At the r²SCAN+SOC level, Ba2Cd2Au4ZnAg (C222) (remark: doubtful) shows a DOS within ~0.2 eV of E_F of 0.395 states/eV per atom. According to AM05, NiSc (Cmcm) has a DOS within ~0.2 eV of E_F of 0.753 states/eV per atom and an average band velocity magnitude at E_F of 3.315 10⁵ m/s. According to HISS, FePt2Hg (P4/mmm) has a DOS within ~0.2 eV of E_F of 0.211 states/eV per atom, a spin polarisation in the vicinity of the Fermi level of -25.13 % and a maximum site-projected spin moment of 3.749 μ_B. At the PBEsol level, La4Pd2Zn2BC (I4/mmm) (-2.4% uniaxial strain along [100]) shows a DOS within ~0.2 eV of E_F of 0.669 states/eV per atom, an E(ε) − E(0) of 1.990 meV atom⁻¹ and a σ (uniaxial, tension positive) of -1.093 GPa. According to PBEsol, ZrTaW2Si2 (Fmm2) has a DOS within ~0.2 eV of E_F of 0.756 states/eV per atom, an isotropic shear modulus μ (Hill approximation) of 114.8 GPa, a VRH Young's modulus of 294.7 GPa, a directionally averaged bare plasma frequency of 4.188 eV, a ⟨ρλ⟩ (orientational average) of 11.18 10⁻¹⁶ Ω m² and a VRH Poisson's ratio of 0.283. At the PBEsol level, NiF3 (nickel trifluoride) (R-3c) (using the PdF3 cell parameters) shows a DOS within ~0.2 eV of E_F of 0.582 states/eV per atom and a maximum site-projected spin moment of 0.864 μ_B. According to WC, Y3Sc3RhSi2 (P-62m) has a DOS within ~0.2 eV of E_F of 1.142 states/eV per atom. According to AM05+SOC, TaW3 (P4/mmm) has a DOS within ~0.2 eV of E_F of 0.357 states/eV per atom and an average band velocity magnitude at E_F of 7.701 10⁵ m/s. According to HISS, 2H-NbSe2 (P63/mmc) (+3% shear strain between [1-100] and [0001]) has a DOS within ~0.2 eV of E_F of 0.746 states/eV per atom. According to rMS-RPBEl, Ag2Au (Immm) has a DOS within ~0.2 eV of E_F of 0.267 states/eV per atom and an average band velocity magnitude at E_F of 11.45 10⁵ m/s. At the PBEsol level, PdNi2Al (P4/mmm) (at 5 GPa) shows a DOS within ~0.2 eV of E_F of 0.881 states/eV per atom, an average band velocity magnitude at E_F of 2.639 10⁵ m/s, a spin polarisation in the vicinity of the Fermi level of -34.99 % and a maximum site-projected spin moment of 0.294 μ_B. According to optB88-vdW, In4AlAs3Sb2 (R3m) has a DOS within ~0.2 eV of E_F of 0.039 states/eV per atom.